Calculated properties

With PBEsol+D3, we obtain for 2H delafossite AlAuO2 a calculated direct band gap of 1.790 eV.

With GLLB-SC, we obtain for hexagonal GaInO3 (space group P63/mmc) a calculated direct band gap of 3.769 eV. In the lab, GaInO3 (β-Ga2O3 type, C2/m) shows a band gap of 3.3 eV (approximate).